Calculated properties

compound  functional  remark  shortest N-N distance [Å]  shortest N-Ta distance [Å]  shortest Ta-Ta distance [Å]
Σ31 (51-60) twin boundary in WC-type TaN  DFT (r2SCAN)  a lower structure may exist  2.57  1.98  2.78